Simulation summary

Ru(0001), with a quarter layer of O in hcp hollows (2×2), band of the Mo-O stretch of O bonded to Mo and two Ru (one mode per cell) at the reacting site after the step MoO2Cl2 → MoO2Cl* + Cl*, 1.0 nm² cell by rev-vdW-DF2 (remark: the product may have lower forms) → mean bond length ⟨r⟩ of the stretching bonds 1.927 Å
(0001) face of beta-Si3N4 carrying 6.0 NH2 sites and 6.0 NH sites per nm², band of the free N-H stretch of hydrogen-bonded NH2 bonded to Si (the lower in wavenumber of 2 such; one mode per cell) at the reacting site before the step N-H* + N-Hf(NH2)3* → (N)2Hf(NH2)2* + NH3 (earlier: HfCl4 binds at N-H and loses Cl as HCl, then NH3 replaces the grafted group's Cl with NH2, releasing HCl (three times)), 1.5 nm² surface cell by rev-vdW-DF2 → mean bond length ⟨r⟩ of the stretching bonds 1.024 Å
hydroxylated hexagonal La2O3(0001) surface with 10.0 OH/nm², band of the O-H stretch of OH bonded to Hf and La (one mode per cell) at the reacting site after the step O-H* + O-HfCl3* → (O)2HfCl2* + HCl (earlier: HfCl4 binds at O-H and loses Cl as HCl), 1.2 nm² surface cell by rev-vdW-DF2 (remark: one of several forms of this termination; the product may have lower forms) → mean bond length ⟨r⟩ of the stretching bonds 0.973 Å
α-cristobalite SiO2(101) with 4.9 single silanols per nm², band of the antisymmetric C-H stretch of CH3 bonded to N (the 3rd highest in wavenumber of 3 such; one mode per cell) at the reacting site after the step Hf-O-H* + SiH(NMe2)3 → Hf-O-SiH(NMe2)2* + HNMe2 (earlier: HfCl4 binds at O-H and loses Cl as HCl, then H2O replaces the grafted group's Cl with OH, releasing HCl (three times)), 1.6 nm² cell by r²SCAN+rVV10 (remark: the product may have lower forms) → mean bond length ⟨r⟩ of the stretching bonds 1.098 Å, Cartesian interatomic force constant along the bond 28.3 eV/Å²
OH/Si(111) at 1 ML coverage (one OH atop each surface Si), band of the Si-O stretch of OH bonded to Si (mixed with the bend of OH bonded to Si; motion of the slab's own bonds; 5 modes per cell) at the reacting site after the step O-H* + HfCl4 → O-HfCl3* + HCl, 1.2 nm² surface cell by r²SCAN+rVV10 (remark: an idealized termination; the product may have lower forms) → mean bond length ⟨r⟩ of the stretching bonds 1.658 Å, Cartesian interatomic force constant along the bond 24.2 eV/Å², participation of the named motion in the band 68 %
adsorbate-free Ir(111), band of the symmetric N-C stretch of CH3 bonded to N (one mode per cell) at the reacting site after the step SiMe3* → SiMe2* + Me* (earlier: SiMe3(NMe2) dissociates at its bond to NMe2), 1.0 nm² surface cell by r²SCAN+rVV10 (remark: the product may have lower forms) → mean bond length ⟨r⟩ of the stretching bonds 1.469 Å, Cartesian interatomic force constant along the bond 17.7 eV/Å²
hydroxylated (-111) face of monoclinic-phase HfO2 with singly coordinated OH at 2.3 nm⁻² and bridging OH at 2.3 nm⁻², band of the antisymmetric Hf-O stretch of OH bonded to two Hf (mixed with the Hf-F stretch of F bonded to Hf and W; one mode per cell) at the reacting site after the step O-H* + WF6 → O-WF5* + HF, 1.3 nm² surface cell by r²SCAN+rVV10 (remark: other bonds also changed, which the equation doesn't show; the product may have lower forms) → mean bond length ⟨r⟩ of the stretching bonds 2.149 Å, Cartesian interatomic force constant along the bond 5.1 eV/Å²
adsorbate-free Mo(110), band of the Si-F stretch of F bonded to Si (one mode per cell) at the reacting site before the step F* + SiF3* → SiF4 (earlier: SiF4 dissociates at its bond to F), 1.1 nm² surface cell by rev-vdW-DF2 → mean bond length ⟨r⟩ of the stretching bonds 1.605 Å
a-InGaZnO4 terminated by OH at an areal density of 6.9 nm⁻², band of the O-H stretch of OH bonded to Ga (the higher in wavenumber of 2 such; one mode per cell) at the reacting site after the step O-GaMe2* + H2O → O-GaMe(OH)* + CH4 (earlier: GaMe3 binds at O-H and loses Me as CH4), 1.2 nm² surface cell by r²SCAN+rVV10 (remark: one small patch, and a learned potential made the glass; the product may have lower forms) → mean bond length ⟨r⟩ of the stretching bonds 0.963 Å, Cartesian interatomic force constant along the bond 49.9 eV/Å²
hydroxylated (0001) surface of α-Al2O3 at a bridging OH coverage of 15.3 nm⁻², band of the Al-O stretch of OH bonded to two Al (2 modes per cell) at the reacting site after the step O-H* + Si(nPr)Cl3 → O-Si(nPr)Cl2* + HCl, 1.4 nm² surface cell by rev-vdW-DF2 (remark: the product may have lower forms) → mean bond length ⟨r⟩ of the stretching bonds 1.814 Å
Si0.5Ge0.5(100) with OH at each dimer's Si site and H at its Ge site, arranged on alternate sides of the dimer row, band of the symmetric C-H stretch of CH3 bonded to Si (3 modes per cell) at the reacting site after the step O-H* + SiMe3(NMe2) → O-SiMe3* + HNMe2, 1.2 nm² surface cell by r²SCAN+rVV10 (remark: one random arrangement of the alloy; the product may have lower forms) → mean bond length ⟨r⟩ of the stretching bonds 1.095 Å, Cartesian interatomic force constant along the bond 29.8 eV/Å²
clean (100) face of germanium with p(2×2)-ordered buckled dimers, band of the N-C stretch of CH3 bonded to N (mixed with the N-C stretch of CH2 bonded to C and N; rock of CH3 bonded to C; the highest in wavenumber of 3 such; one mode per cell) at the reacting site after the step Hf(NEtMe)4 → Hf(NEtMe)3* + NEtMe*, 1.3 nm² surface cell by r²SCAN+rVV10 (remark: the product may have lower forms) → mean bond length ⟨r⟩ of the stretching bonds 1.443 Å, Cartesian interatomic force constant along the bond 21.0 eV/Å², participation of the named motion in the band 40 %
adsorbate-free Al(111), band of the symmetric Al-O stretch of O bonded to three Al (mixed with the motion of the slab's own bonds; one mode per cell) at the reacting site after the step MoO2Cl2 → MoOCl2* + O*, 1.1 nm² surface cell by rev-vdW-DF2 (remark: the product may have lower forms) → mean bond length ⟨r⟩ of the stretching bonds 1.841 Å